The (10-12) surface of TbAuGe (terbium gold germanide) (P6$_{3}$mc, #186) (top layer Au, then Ge and 2 Tb) was studied in DFT-r2SCAN, where its E$_{vac}$ − E$_{F}$ equals 3.70 eV.
A substitutional gallium impurity at the germanium site (GaGe) in NbRhGe (niobium rhodium germanide) (F-43m, #216) was studied in r2SCAN with HSE06 band edges, where its (0/-) thermodynamic transition level above the valence band edge equals 0.01 eV and its (0/-) thermodynamic transition level below the conduction band edge equals 1.34 eV.
Within r2SCAN+rVV10, Sr$_{2}$ScO$_{3}$I (P4/nmm, #129) is found to have an average volume per atom of 19.4 Å^3/atom.
An excess electron self-trapped as a small polaron in C$_{6}$H$_{3}$Cl$_{2}$OTl (P2$_{1}$/c, #14) was studied in r2SCAN+rVV10, where its polaron binding energy equals 0.36 eV, its level position below the CBM equals 1.16 eV, its structural distortion energy ΔE$_{dist}$ equals 0.80 eV and its activation energy for hopping equals 0.06 eV.
A random solid solution of AlScN (86.7% Al) (P6$_{3}$mc, #186) was studied in DFT-r2SCAN, where its E$_{form}$ equals -1.63 eV/atom.
The (11-2) surface of CaSnSiO5 (C2/c) (ending in O over O and O) was studied in DFT-r2SCAN, where its surface energy γ equals 1.49 J m-2.
A silver antisite on the gallium site (AgGa) in chalcopyrite AgGaSe$_{2}$ (I-42d, #122) was studied in r2SCAN+rVV10 with HSE06 band edges (remark: further charges may be stable), where its unpaired-spin count for q = -1 equals 1 and its unpaired-spin count for q = -2 equals 0.00.
Within DFT-r2SCAN, a (100)-oriented C15 TmIr$_{2}$ surface (top layer half a plane of Ir, then Tm) is found to have an E$_{vac}$ − E$_{F}$ of 4.11 eV.
Within DFT-r2SCAN, a dilute Si solute in BaIn4 (I4/mmm) (remark: it replaces In; with a chemical potential of -0.3 eV for the replaced atom) is found to have a solution energy referenced to the solute's elemental chemical potential of 0.51 eV.
Within r2SCAN+rVV10 with HSE06 band edges, interstitial Mg in Mg2TeSe (Cm) (in the growth that favours it most) (remark: further charges may be stable) is found to have a defect formation energy with E$_{F}$ halfway between the VBM and CBM of 0.75 eV.
The (010) surface of TbRhO$_{3}$ (terbium rhodium oxide) (Pnma, #62) (top layer half a plane of Rh, then O, from the bulk band edges) was studied in DFT-HSE06 (remark: 4f levels left out), where its E$_{vac}$ − E$_{CBM}$ equals 4.33 eV.
The (110) surface of stannite Cu2CdSiTe4 (I-42m) (ending in CdSiTe2 over Te, from the bulk band edges) was studied in DFT-HSE06, where its E$_{vac}$ − E$_{CBM}$ equals 3.93 eV.
The (10-11) surface of MgZnMnF$_{6}$ (magnesium zinc manganese fluoride) (P-31c, #163) (top layer F, then F, Mn and Zn, from the bulk band edges) was studied in DFT-HSE06, where its ionization energy equals 7.56 eV.
a (101)-oriented C$_{2}$H$_{3}$CuN$_{4}$S surface (P2$_{1}$/c, #14) (top layer H (out of NH), then H (out of NH), C (out of CHS), HS (out of CHS), N (out of NH), CuCN, N, N (out of NH) and NH, from the bulk band edges) was studied in r2SCAN+rVV10, where its ionization energy equals 4.40 eV.
Within DFT-HSE06, the (001) surface of Pb2As3O6Br (P21/m) (ending in Br over As, from the bulk band edges) is found to have an ionization energy of 6.82 eV.
The (001) surface of Y$_{2}$Ni$_{3}$RhGa$_{4}$ intermetallic (P-4m2, #115) (top layer Y, then Ga) was studied in DFT-r2SCAN, where its E$_{vac}$ − E$_{F}$ equals 2.72 eV.
Within DFT-r2SCAN, the (001) surface of Pd2US4 (I41/a) (ending in half a plane of Pd over 2 S, from the bulk band edges) is found to have an E$_{vac}$ − E$_{CBM}$ of 5.48 eV.
Within DFT-r2SCAN, the (10-11) surface of Sc$_{5}$Si$_{3}$ (scandium silicide) (P6$_{3}$/mcm, #193) (top layer half a plane of Sc, then Si) is found to have an E$_{vac}$ − E$_{F}$ of 3.17 eV.
Within DFT-r2SCAN, a (100)-oriented LaSiAs$_{3}$ surface (Pna2$_{1}$, #33) (top layer 2 As, then Si) is found to have a surface energy γ of 0.63 J m-2.
O vacancy in Mg2OSe (Pmmn) was studied in r2SCAN with HSE06 band edges (remark: further charges may be stable), where its (2+/+) thermodynamic transition level above the valence band edge equals 1.11 eV, its (2+/+) thermodynamic transition level below the conduction band edge equals 2.46 eV, its (+/0) thermodynamic transition level above the valence band edge equals 1.85 eV and its (+/0) thermodynamic transition level below the conduction band edge equals 1.72 eV.
Within r2SCAN+rVV10, a neutral missing oxygen atom (VO) in α-PbO (O-rich) is found to have a formation energy before geometry optimization of 3.87 eV and a change in total magnetic moment of 0.0 μ_B.
Within r2SCAN with HSE06 band edges, a substitutional beryllium impurity at the boron site (BeB) in AgBSe$_{2}$ (I-42d, #122) (under the most favorable growth conditions for the defect) is found to have a formation energy at the VBM for charge state 0 of 0.56 eV and a formation energy at the VBM for charge state -1 of 0.62 eV.
The (001) surface of MgNiIr intermetallic (Imma, #74) (top layer half a plane of Ni, then Mg) was studied in DFT-r2SCAN, where its out-of-plane displacement of outer nickel atoms (positive away from the slab centre) equals -0.12 Å.
A substitutional lithium impurity at the magnesium site (LiMg) in AgMg$_{2}$InSe$_{4}$ (silver magnesium indium selenide) (Cm, #8) (Wyckoff site 2a, (x, y, z) = (0.23, 0, 0.58), atomic chemical potentials minimizing the defect formation energy) was studied in r2SCAN+rVV10 with HSE06 band edges, where its defect formation energy with E$_{F}$ halfway between the VBM and CBM equals 0.25 eV.